Computed values

KLiSeO4 (Imm2) was studied in HSE06 hybrid DFT, where its theoretical band gap equals 5.85 eV.

The (11-20) surface plane of Ga2 Pd2 Sc1 Y1 (P-3m1, #164) (4.4 Å thick film) was studied in DFT (PBEsol), where its WF equals 4.17 eV.